Calculated properties

| Formula | Symmetry | Theory | Remark | ω_max(Γ) [cm⁻¹] |
|---|---|---|---|---|
| Lu4Y2O9 | R3 | MACE-MPA-0 (machine-learned potential) | without LO-TO splitting | 566 |